Computed values

P-doped Σ5 (210)[001] symmetric tilt grain boundary in fcc Rh, interstitial, 6.19 solute atoms/nm² by r²SCAN => shortest P-Rh distance 2.30 Å, Bader charge of the P solute 0.04 e, expansion normal to the boundary, relative to the clean one 0.46 Å